Simulation summary

At the r²SCAN level, the NH-decorated oxygen vacancy close to the a-SiO2/a-InGaZnO4 interface in model 2 (0.5 Å from interface 1 on the amorphous InGaZnO4 side) (remark: one site in one model; includes a wider rearrangement of the stack; a lower structure may be missing; not checked against measurements) shows an E_bind(NH) (relative to the isolated radical, Fermi energy at the VBM of amorphous InGaZnO4, positive if exothermic) of 2.28 eV, an E_bind relative to a free NH radical (EF = EV + Eg/2 in amorphous InGaZnO4, positive if exothermic) of 3.51 eV and an Eb(NH) (free-radical reference, EF = E_CBM of a-InGaZnO4, positive if bound) of 5.02 eV.